Computed values

Compound & Theory & Remark & Isochoric specific heat capacity from harmonic phonons at 100 K [J/g·K] & Isochoric specific heat capacity from harmonic phonons at 150 K [J/g·K] & Isochoric specific heat capacity from harmonic phonons at 200 K [J/g·K] & Isochoric specific heat capacity from harmonic phonons at 250 K [J/g·K] & Isochoric specific heat capacity from harmonic phonons at room temperature [J/g·K] & Isochoric specific heat capacity from harmonic phonons at 400 K [J/g·K] \\
\hline
melt-quenched amorphous Si0.91Zr0.09O2 & r²SCAN+rVV10 & a learned potential made the glass; the cells have voids & 0.246 & 0.386 & 0.504 & 0.602 & 0.685 & 0.811 \\